When the Pt-Co-Ru-Al compound Pt2CoRu5Al8 (I4/mmm, No. 139) is calculated with PBEsol, the N(E) within ~0.4 eV of EF is 0.519 states/eV per atom and the mixing enthalpy with respect to P4/mmm PtCo3Al4 and P4/mmm PtRu3Al4 is -10.31 meV atom⁻¹. We ran r2SCAN+SOC on a lead atom occupying a zirconium lattice site (PbZr) (site 3 of 4) in HfZr4CN4 (I4mm, No. 107) (site fraction 1/20) and found that its N(E) within ~0.4 eV of EF is 0.268 states/eV per atom. We ran HSE06 on a cadmium atom occupying an aluminum lattice site (CdAl) in FeSi-type PdAl (site fraction 1/16) and found that its N(E) within ~0.4 eV of EF is 0.262 states/eV per atom. We ran r2SCAN on the Sc-Ir-Zn-In compound Sc8Ir4ZnIn (C2/m, No. 12) and found that its N(E) within ~0.4 eV of EF is 0.592 states/eV per atom and its mixing enthalpy with respect to R-3m Sc4Ir2In and R-3m Sc4Ir2Zn is 6.210 meV atom⁻¹. We ran HSE03 on a neutral lanthanum-on-calcium antisite (LaCa) in calcium lanthanum telluride CaLa4Te5 (I4/mmm, No. 139) (cell size N_atoms = 50) and found that its N(E) within ~0.4 eV of EF is 0.486 states/eV per atom. We ran OFR2 on a neutral aluminum-on-cobalt antisite (AlCo) in Y-Co-Al compound YCoAl5 (P4/mmm, No. 123) (cell size N_atoms = 28) and found that its N(E) within ~0.4 eV of EF is 0.333 states/eV per atom. When a neutral lanthanum-site vacancy (VLa) in La-Sc-Ni compound LaScNi4 (F-43m, No. 216) (cell size N_atoms = 24) is calculated with PBEsol, the N(E) within ~0.4 eV of EF is 0.821 states/eV per atom. We ran MS-B86bl on a neutral yttrium-site vacancy (VY) (site 2 of 2) in Y-Pd-Ag compound Y3Pd12Ag (P4/mmm, No. 123) (cell size N_atoms = 32) and found that its N(E) within ~0.4 eV of EF is 0.815 states/eV per atom. When a chlorine atom occupying a phosphorus lattice site (ClP) in chromium aluminum phosphide Cr6AlP (Pm-3, No. 200) (site fraction 1/4) is calculated with r2SCAN+SOC, the N(E) within ~0.4 eV of EF is 0.737 states/eV per atom. We ran SG4 on L21 NbRu2Al and found that its N(E) within ~0.4 eV of EF is 0.120 states/eV per atom. When the Nb-Au compound NbAu2 (P6/mmm, No. 191) is calculated with rVV10, the N(E) within ~0.4 eV of EF is 0.419 states/eV per atom. When an iridium atom occupying a silicon lattice site (IrSi) in AlB2-type yttrium disilicide (dopant: Ir, 6.25%) is calculated with r2SCAN, the N(E) within ~0.4 eV of EF is 0.384 states/eV per atom. When a niobium atom occupying a copper lattice site (NbCu) in lanthanum copper oxide LaCuO3 (R-3c, No. 167) (site fraction 1/8) is calculated with r2SCAN (remark: doubtful: a missing or small moment may come from starting with too little spin, or none), the N(E) within ~0.4 eV of EF is 0.253 states/eV per atom. When a neutral cobalt-on-zirconium antisite (CoZr) in zirconium cobalt silicide ZrCo3Si2 (P6/mmm, No. 191) (cell size N_atoms = 36) is calculated with PBEsol, the N(E) within ~0.4 eV of EF is 0.723 states/eV per atom, the spin polarization around the Fermi energy is -10.22 %, the net spin magnetisation per cell is 1.718 Bohr magnetons and the highest spin magnetic moment among all atomic sites is 1.480 Bohr magnetons. When cupric oxide (P4_2/mmc, No. 131) (at a (001) biaxial strain of +1.5%) is calculated with WC, the N(E) within ~0.4 eV of EF is 0.549 states/eV per atom. When a neutral copper-on-tellurium antisite (CuTe) (next to 3 Ag, 2 Sn and 1 Te) in silver copper tin telluride AgCuSnTe3 (P2_1/m, No. 11) (cell size N_atoms = 24) is calculated with BEEF-vdW (remark: doubtful: the cells may differ in a second way, such as a distortion that only some of them made, so their differences needn't come from the stated change), the N(E) within ~0.4 eV of EF is 0.445 states/eV per atom. We ran r2SCAN on ScFeIrRh (F-43m) and found that its N(E) within ~0.4 eV of EF is 0.639 states/eV per atom, its spin polarization around the Fermi energy is -56.74 % and its highest spin magnetic moment among all atomic sites is 3.487 Bohr magnetons. We ran PBEsol on a tungsten atom occupying a vanadium lattice site (W_V) in Nb-V-Fe compound NbVFe2 (P4/mmm, No. 123) (site fraction 1/8) (remark: doubtful: it relaxed to a cell whose proportions differ from the given one's by over 8%) and found that its N(E) within ~0.4 eV of EF is 0.936 states/eV per atom, its spin polarization around the Fermi energy is -4.56 %, its net spin magnetisation per cell is 2.34 Bohr magnetons and its highest spin magnetic moment among all atomic sites is 0.184 Bohr magnetons. When the Ba-Ca-Mg compound BaCaMg (I4mm, No. 107) is calculated with PBEsol, the N(E) within ~0.4 eV of EF is 1.098 states/eV per atom. When a neutral nickel-site vacancy (VNi) (site 2 of 3) in lanthanum nickel antimonide La4Ni3Sb8 (P-4m2, No. 115) (cell size N_atoms = 30) is calculated with PBEsol (remark: doubtful), the N(E) within ~0.4 eV of EF is 0.605 states/eV per atom. When a neutral calcium-site vacancy (VCa) in calcium hafnium nitride CaHf3N4 (P6_3/mmc, No. 194) (cell size N_atoms = 48) is calculated with r2SCAN+SOC, the N(E) within ~0.4 eV of EF is 0.203 states/eV per atom. When a rhodium atom occupying a copper lattice site (RhCu) in L12 AuCu3 (Pm-3m, No. 221) (dopant: Rh, 8.33%) is calculated with PBEsol, the N(E) within ~0.4 eV of EF is 0.352 states/eV per atom. When L12 TiPt3 is calculated with LDA (remark: doubtful: the average over energy may be far from the value at the Fermi level itself, and can even change the other way), the N(E) within ~0.4 eV of EF is 0.756 states/eV per atom. When AuSn3Sb2 (I4/mmm) is calculated with optB88-vdW, the N(E) within ~0.4 eV of EF is 0.465 states/eV per atom. When a zirconium atom occupying a hafnium lattice site (ZrHf) in Sr-Hf-Ir-Al compound SrHfIr2Al (I-4m2, No. 119) (site fraction 1/5) is calculated with HSE06, the N(E) within ~0.4 eV of EF is 0.418 states/eV per atom. When a rhenium atom occupying a manganese lattice site (ReMn) in Zr-Mn-Cu compound Zr2MnCu (P4/mmm, No. 123) (site fraction 1/8) is calculated with BEEF-vdW, the N(E) within ~0.4 eV of EF is 0.883 states/eV per atom. We ran r2SCAN+rVV10 on a neutral silver-on-palladium antisite (AgPd) (site 2 of 5) in Mn-Pd-Ag compound MnPd14Ag (P4/mmm, No. 123) (cell size N_atoms = 32) and found that its N(E) within ~0.4 eV of EF is 1.035 states/eV per atom, its spin polarization around the Fermi energy is -19.73 %, its net spin magnetisation per cell is 16.29 Bohr magnetons and its highest spin magnetic moment among all atomic sites is 4.297 Bohr magnetons. We ran r2SCAN on Ir substituting for Co (site 3 of 4) in Ta3NbCo8 (P3m1) (1 in 24) and found that its N(E) within ~0.4 eV of EF is 1.193 states/eV per atom, its spin polarization around the Fermi energy is -15.10 % and its highest spin magnetic moment among all atomic sites is 1.772 Bohr magnetons. When the Mg-Ta-Ru-Co compound MgTaRuCo (F-43m, No. 216) is calculated with HSE06, the N(E) within ~0.4 eV of EF is 0.122 states/eV per atom. When Sb substituting for Sn in Mg3Au4Sn (Im-3m) (1 in 4) is calculated with vdW-DF, the N(E) within ~0.4 eV of EF is 0.279 states/eV per atom. When a gallium atom occupying an aluminum lattice site (GaAl) in Ta-Cu-Al compound TaCu2Al (P4mm, No. 99) (site fraction 1/8) is calculated with PBEsol, the N(E) within ~0.4 eV of EF is 0.380 states/eV per atom. When the neutral lanthanum self-interstitial (La_i) in La8P3NTe4 (R-3m, No. 166) (cell size N_atoms = 32) is calculated with optB88-vdW, the N(E) within ~0.4 eV of EF is 0.434 states/eV per atom.